Calculated properties

ordered Sc0.5Al0.5N in Pmmn, No. 59 was studied in r²SCAN+rVV10 (remark: doubtful: it includes the strain energy of another functional's geometry), where its enthalpy of formation equals -1.82 eV per atom.

Within PET-OMAD-S (machine-learned potential), a sheet of NbW3S4Se4 in Cm (1 layer) (remark: doubtful: it includes the strain energy of another functional's geometry) is found to have an enthalpy of formation of -0.82 eV per atom.

La2OSe2 in P21/c, No. 14 was studied in PBEsol, where its enthalpy of formation equals -2.60 eV per atom.

A nanosheet of hafnium(IV) telluride in P63mc, No. 186 (number of layers: 1) was studied in PET-OMat-S (machine-learned potential) (remark: doubtful: it includes the strain energy of another functional's geometry), where its enthalpy of formation equals -0.82 eV per atom.

Within PBE, Fe3CoPt5Ni3 in P2/m, No. 10 is found to have an enthalpy of formation of -0.19 eV per atom.

InGa2Al3As2P4 in P1, No. 1 was studied in r2SCAN (remark: doubtful: it includes the strain energy of another functional's geometry), where its enthalpy of formation equals -0.57 eV per atom.

La2LuScO6 in Pm, No. 6 was studied in PBEsol, where its enthalpy of formation equals -3.52 eV per atom.

ordered Zr0.5Ti0.5S2 in Cmmm, No. 65 was studied in PBEsol, where its enthalpy of formation equals -1.33 eV per atom.

Within PBE, HfTiCo2Sb2 in R3m, No. 160 (remark: doubtful: it includes the strain energy of another functional's geometry) is found to have an enthalpy of formation of -0.56 eV per atom.

Within PBEsol, TiNbRu4Al2 in R-3m is found to have an enthalpy of formation of -0.70 eV per atom.

Pd3PtGe2Si2 in Cm, No. 8 was studied in LDA, where its enthalpy of formation equals -0.59 eV per atom.

Within r2SCAN, a nanosheet of Janus PtSSe (number of layers: 1) (remark: doubtful: it includes the strain energy of another functional's geometry) is found to have an enthalpy of formation of -0.43 eV per atom.

Within rev-vdW-DF2, a nanosheet of ordered Hf0.25Zr0.75Se2 in P-3m1, No. 164 (number of layers: 1) (remark: doubtful: it includes the strain energy of another functional's geometry) is found to have an enthalpy of formation of -1.30 eV per atom.

Within PBEsol, ordered Sn0.25Ge0.75O2 in P2, No. 3 is found to have an enthalpy of formation of -1.73 eV per atom.

ScTaGe4 in F222 was studied in PBE, where its enthalpy of formation equals -0.35 eV per atom.

Within PET-OMat-S+D3(BJ) (machine-learned potential), a nanosheet of Cd2AsBr in R3m, No. 160 (number of layers: 1) is found to have an enthalpy of formation of -0.26 eV per atom.

Hf3C2N in I4/mmm was studied in AM05, where its enthalpy of formation equals -1.42 eV per atom.

A nanosheet of Al2GaSe2S was studied in LDA, where its enthalpy of formation equals -0.73 eV per atom.

Within PBEsol, Ba2ZnO3 in C2/c, No. 15 is found to have an enthalpy of formation of -2.33 eV per atom.

Within PBE, ordered Ge0.8Si0.2 in C2/m, No. 12 is found to have an enthalpy of formation of 0.02 eV per atom.

Within PET-OMat-S (machine-learned potential), Ni2GaAs in Pmn21, No. 31 is found to have an enthalpy of formation of -0.32 eV per atom.

Pb2HfRuO6 in P4/mmm, No. 123 was studied in PBE, where its enthalpy of formation equals -1.75 eV per atom.

MoSeTe in R3m, No. 160 was studied in PBE+D3(BJ), where its enthalpy of formation equals -0.45 eV per atom.

Within PET-MAD-S 1.6+D3(BJ) (machine-learned potential), ordered Cd0.4Zn0.6S in R3m, No. 160 is found to have an enthalpy of formation of -0.95 eV per atom.